At the DFT (r2SCAN) level, BaSrCaMoO6 (F-43m) shows a pressure coefficient of the band gap dE_g/dP of 11.9 meV/GPa, a computed derivative of the band gap with respect to ln V of -1.50 eV, a computed slope of the minimum direct gap vs. ln(V/V_0) of -1.58 eV and a bulk modulus B of 126 GPa.
At the r2SCAN+rVV10 level, LiTcO4·3H2O (P63mc) shows a pressure coefficient of the band gap dE_g/dP of -101 meV/GPa, a computed derivative of the band gap with respect to ln V of 2.60 eV and a bulk modulus B of 25.8 GPa.
According to DFT (r2SCAN), Cu3VSe2S2 (Cmm2) has a pressure coefficient of the band gap dE_g/dP of 6.6 meV/GPa, a computed derivative of the band gap with respect to ln V of -0.28 eV, a computed slope of the minimum direct gap vs. ln(V/V_0) of -1.02 eV and a bulk modulus B of 43.3 GPa.
At the r2SCAN+rVV10 level, SrCu2SnSe4 (copper strontium tin selenide) (I222) shows a pressure coefficient of the band gap dE_g/dP of -94.4 meV/GPa, a computed derivative of the band gap with respect to ln V of 3.15 eV, a computed slope of the minimum direct gap vs. ln(V/V_0) of 3.15 eV and a bulk modulus B of 33.3 GPa.
At the DFT (r2SCAN) level, KIO3 (potassium iodate) (R3c) shows a pressure coefficient of the band gap dE_g/dP of -89.3 meV/GPa, a computed derivative of the band gap with respect to ln V of 2.15 eV, a computed slope of the minimum direct gap vs. ln(V/V_0) of 2.15 eV and a bulk modulus B of 24.1 GPa.
At the r2SCAN+rVV10 level, CsSnS3 (P-1) shows a pressure coefficient of the band gap dE_g/dP of -121 meV/GPa, a computed derivative of the band gap with respect to ln V of 1.24 eV, a computed slope of the minimum direct gap vs. ln(V/V_0) of 0.48 eV and a bulk modulus B of 10.3 GPa.
According to r2SCAN+rVV10, C12H17NO4 (C2/c) has a pressure coefficient of the band gap dE_g/dP of -38.2 meV/GPa, a computed derivative of the band gap with respect to ln V of 0.57 eV, a computed slope of the minimum direct gap vs. ln(V/V_0) of 0.48 eV and a bulk modulus B of 14.9 GPa.
According to DFT (r2SCAN), Mg3SeS2 (Cc) has a pressure coefficient of the band gap dE_g/dP of 89.2 meV/GPa, a computed derivative of the band gap with respect to ln V of -5.02 eV, a computed slope of the minimum direct gap vs. ln(V/V_0) of -5.02 eV and a bulk modulus B of 56.3 GPa.
According to DFT (r2SCAN), Ba4RhIr2O10 (Cmc21) has a pressure coefficient of the band gap dE_g/dP of 3.1 meV/GPa, a computed derivative of the band gap with respect to ln V of -0.33 eV, a computed slope of the minimum direct gap vs. ln(V/V_0) of -0.82 eV, a logarithmic volume derivative of the magnetic moment of 0.43 and a bulk modulus B of 105 GPa.
According to r2SCAN+U, Sr7Mn4O13 (P21/c) has a pressure coefficient of the band gap dE_g/dP of 9.9 meV/GPa, a computed derivative of the band gap with respect to ln V of -0.88 eV, a computed slope of the minimum direct gap vs. ln(V/V_0) of -0.85 eV, a logarithmic volume derivative of the magnetic moment of 0.22 and a bulk modulus B of 89.3 GPa.
At the r2SCAN+U+rVV10 level, CrSbO2F6 (P-1) shows a pressure coefficient of the band gap dE_g/dP of -0.9 meV/GPa, a computed derivative of the band gap with respect to ln V of 0.02 eV, a computed slope of the minimum direct gap vs. ln(V/V_0) of -0.05 eV, a logarithmic volume derivative of the magnetic moment of -0.10 and a bulk modulus B of 21.5 GPa.
At the r2SCAN+rVV10 level, C9H10NO9Tb (P-1) (remark: 4f levels left out) shows a pressure coefficient of the band gap dE_g/dP of -91.4 meV/GPa, a computed derivative of the band gap with respect to ln V of 1.53 eV, a computed slope of the minimum direct gap vs. ln(V/V_0) of 1.26 eV and a bulk modulus B of 16.7 GPa.